{"formula": "Ba₄TiBi₄", "sg": "P4̄2₁c, No. 114", "case": "(110) surface", "xc": "r2SCAN+rVV10", "surface energy γ [J m-2]": 0.47}
{"formula": "LaY₃N₄", "sg": "Pmn2₁, No. 31", "case": "(120) surface", "xc": "r2SCAN", "surface energy γ [J m-2]": 1.06}
{"formula": "ThZrO4", "sg": "C2/c", "case": "(12-1) surface", "xc": "r2SCAN", "surface energy γ [J m-2]": 1.05}
{"formula": "Rb₂BrClF₈", "sg": "Immm, No. 71", "case": "(101) surface", "xc": "r2SCAN", "surface energy γ [J m-2]": 0.17}
{"formula": "Zr₄O₅N₂", "sg": "Amm2, No. 38", "case": "(100) surface", "xc": "r2SCAN", "surface energy γ [J m-2]": 1.20}
{"formula": "ScRh5Al7", "sg": "Imm2", "case": "(010) surface", "xc": "PBEsol", "surface energy γ [J m-2]": 1.70}
{"formula": "AgAu₃Sc₄O₈", "sg": "R3̄m, No. 166", "case": "(101̄1) surface", "xc": "r2SCAN", "surface energy γ [J m-2]": 0.86}
{"formula": "KTaSeS", "sg": "P6₃mc, No. 186", "case": "(101̄0) surface", "xc": "r2SCAN+rVV10", "surface energy γ [J m-2]": 1.05}
{"formula": "ZnBeTe₂", "sg": "I4̄2d, No. 122", "case": "(110) surface", "xc": "r2SCAN", "surface energy γ [J m-2]": 0.37}
{"formula": "Ni₂₀Sn₃B₆", "sg": "Fm3̄m, No. 225", "case": "(311) surface, no spin", "xc": "r2SCAN", "surface energy γ [J m-2]": 2.13}
{"formula": "SnGe₄Si₃", "sg": "P4̄3m, No. 215", "case": "(211) surface", "xc": "r2SCAN", "surface energy γ [J m-2]": 1.15}
{"formula": "ScCu", "sg": "Cmcm, No. 63", "case": "(111) surface", "xc": "r2SCAN", "surface energy γ [J m-2]": 1.38}
{"formula": "Er₂RhSi₃", "sg": "P6₃/mmc, No. 194", "case": "(101̄1) surface", "xc": "r2SCAN", "surface energy γ [J m-2]": 1.40}
{"formula": "Be₂Ga₂Al₄O₁₁", "sg": "C2/c, No. 15", "case": "(115) surface", "xc": "r2SCAN", "surface energy γ [J m-2]": 1.60}
{"formula": "Cu2ThTi2O7", "sg": "P42212", "case": "(110) surface", "xc": "r2SCAN", "surface energy γ [J m-2]": 1.09}
{"formula": "Ti4O", "sg": "Pmmm", "case": "(011) surface", "xc": "r2SCAN", "surface energy γ [J m-2]": 2.17}
{"formula": "MgZnSi₂P₄", "sg": "I4̄, No. 82", "case": "(211) surface", "xc": "r2SCAN", "surface energy γ [J m-2]": 1.01}
{"formula": "Ge2Si", "sg": "P-42m", "case": "(113) surface", "xc": "r2SCAN", "remark": "may be polar", "surface energy γ [J m-2]": 1.37}
{"formula": "Co2FeGa", "sg": "Fm-3m", "case": "(210) surface", "xc": "r2SCAN", "surface energy γ [J m-2]": 2.45}
{"formula": "Ni₃Al₂Si₃", "sg": "R3m, No. 160", "case": "(112̄0) surface, no spin", "xc": "r2SCAN", "surface energy γ [J m-2]": 1.54}
{"formula": "SmBe₂Si₂", "sg": "I4/mmm, No. 139", "case": "(105) surface", "xc": "r2SCAN", "surface energy γ [J m-2]": 1.03}
{"formula": "PtOsP₈F₂₄", "sg": "R3m, No. 160", "case": "(112̄0) surface", "xc": "r2SCAN+rVV10", "surface energy γ [J m-2]": 0.07}
{"formula": "pyrochlore lanthanum cerate", "case": "(331) surface", "xc": "r2SCAN", "remark": "may be polar", "surface energy γ [J m-2]": 1.04}
{"formula": "YCu₆Au₆", "sg": "Immm, No. 71", "case": "(110) surface", "xc": "r2SCAN", "surface energy γ [J m-2]": 1.22}